CH₃CH₂OH* → CH₃CH₂O* + H* on Ru(0001) already carrying 5.9 × 10¹⁴ CH₃/cm², simulation cell of 1.02 nm² in the surface plane | RPBE//rev-vdW-DF2 (remark: any barrier to entering the layer is left out) | ETS relative to the gas-phase reactant 1.13 eV